Formula  System  Functional  Remark  Quadrupole coupling C_Q of ¹¹⁵In [MHz]
amorphous InGaZnO4  In atom (bonded to 5 O; 3.79 Å from the defect) at an O vacancy (charge +2; the missing O was bonded to 2 In, 1 Ga and 1 Zn; nearest metals In at 2.3 Å, In at 2.3 Å, Zn at 2.5 Å, Ga at 2.9 Å and Ga at 3.2 Å)  HSE06 on r2SCAN geometries  such values missed their lab check, which had only other elements; a learned potential made the glass  288